1. L12 LiAl3, (311) surface plane, film 12.1 angstroms in thickness: r2SCAN work function 4.02 eV
2. B1 CrN, (110) surface plane, film 8.6 angstroms in thickness: revPBE (remark: not the ground state; doubtful: the cells may be in different spin or electronic states, so their differences needn't come from the stated change) work function 4.47 eV